Simulation summary

- wurtzite GaN (P63mc), B on Ga's site next to Fe on Ga's site, charge 0, spin 5/2, about C1 symmetry, nucleus: Ga with 4 N at 1.94 to 1.95 Å, 3.17 Å from the atom with the most spin: PBEsol on HSE06 geometries ⁶⁹Ga quadrupole coupling constant 4.61 MHz, spin density integrated over the atom's Voronoi cell 0.014 electrons